DFT results

[r²SCAN] PbGe(PO4)2 (space group C2/m): mean atomic volume = 12 Å³/atom
[r²SCAN] Ca3Cu6Zn2 (space group Im-3m): second-order elastic constant C11 = 103 GPa, second-order elastic constant C12 = 49.0 GPa, second-order elastic constant C44 = 29.7 GPa
[r2SCAN+rVV10] HfTeS (space group P3m1): mean atomic volume = 27 Å³/atom
[r2SCAN+rVV10] Br6Cu2HgK2 (space group C2/m): effective mass of electrons along the crystallographic b axis = 0.26 mₑ, effective mass of electrons along the ab-plane normal = 0.40 mₑ, a-axis electron effective mass = 1.3 mₑ
[r²SCAN] IrRu3Zr4 (space group Pmmm): reflectance trough wavelength = 480 nm, reflectance at the local minimum of the reflection spectrum = 46 %
[r2SCAN+rVV10] C10H14INO3 (space group P-1): second-order elastic constant C24 = 1.7 GPa, second-order elastic constant C25 = -0.9 GPa, second-order elastic constant C26 = -1.2 GPa, second-order elastic constant C34 = -1.3 GPa, second-order elastic constant C35 = 1.8 GPa, second-order elastic constant C36 = 1.2 GPa
[r²SCAN] LaCo2Ge (space group P63/mmc): La 5d PDOS at EF (states/eV/La atom) = 0.82, La 4f PDOS at EF (states/eV/La atom) = 0.093, Co 3d PDOS at EF (states/eV/Co atom) = 1.06, Ge 4s PDOS at EF (states/eV/Ge atom) = 0.013, Ge 4p PDOS at EF (states/eV/Ge atom) = 0.18
[r2SCAN+rVV10] C16H14IN3O2 (space group P1): second-order elastic constant C24 = -0.8 GPa, second-order elastic constant C25 = -0.5 GPa, second-order elastic constant C26 = 0.0 GPa, second-order elastic constant C34 = 3.2 GPa, second-order elastic constant C35 = 8.2 GPa, second-order elastic constant C36 = 0.5 GPa
[r²SCAN] GaOSc4Sn (space group Cmcm): Sc 3d PDOS at EF (states/eV/Sc atom) = 0.83, Ga 4s PDOS at EF (states/eV/Ga atom) = 0.007, Ga 4p PDOS at EF (states/eV/Ga atom) = 0.11, Sn 5s PDOS at EF (states/eV/Sn atom) = 0.005, Sn 5p PDOS at EF (states/eV/Sn atom) = 0.059, O 2p PDOS at EF (states/eV/O atom) = 0.019
[r²SCAN] NbP2Ru3 (space group Pmc2_1): bulk modulus B0 = 261 GPa
[r²SCAN] TlNiNpS3 (space group P21/m): Tl 6s electron count per atom (filled states) = 1.9, centre of gravity of the occupied Tl 6s states with respect to the Fermi energy = -5.01 eV, Tl 6p electron count per atom (filled states) = 0.8, Ni 3d electron count per atom (filled states) = 8.7, centre of gravity of the occupied Ni 3d states with respect to the Fermi energy = -2.18 eV, Np 6d electron count per atom (filled states) = 2.2
[r2SCAN+rVV10] CsH5N2O6S2 (space group P2_12_12_1): E above hull = 58 meV atom⁻¹, atomisation energy per atom = 3.96 eV/atom, ρ = 2.79 g/cm³
[r2SCAN+U] Tl3WF7 (space group R3m): E above hull = 0.0 meV atom⁻¹, ρ = 7.56 g/cm³
[r2SCAN+rVV10] Bi2Br2Cd3 (space group P-1): calculated Eg (direct) = 0.78 eV, calculated Eg^SOC = 0.32 eV
[r²SCAN] In9Sr5 (space group R-3m): reflectivity for light of wavelength 450 nm = 62 %, reflectivity for light of wavelength 550 nm = 61 %, reflectivity for light of wavelength 633 nm = 61 %, reflectivity for light of wavelength 650 nm = 61 %
[r2SCAN+rVV10] CsKNbSSe2 (space group C2/m): magnitude of CQ(K) = 0.914 MHz, maximum potassium nuclear quadrupole resonance (NQR) frequency = 0.465 MHz, principal EFG component Vzz at the Nb site = -9.59 ×10²¹ V/m², ηQ(Nb) = 0.87, magnitude of CQ(Nb) = 74.2 MHz, maximum niobium nuclear quadrupole resonance (NQR) frequency = 11.6 MHz